At the r2SCAN on HSE06 geometries level, a Hf substitutional on Al neighboring a N self-interstitial (Hf_{Al}–N_{i}) in AlN (charge +1, spin 1/2, about C1 symmetry, nucleus: N with 1 N at 1.34 Å, 1 Al at 1.80 Å and 1 Hf at 2.05 Å, part of the defect and with the most spin) shows a ¹⁴N nuclear quadrupole coupling constant of -4.21 MHz and a net spin within the atom's Voronoi cell of 0.547 electrons.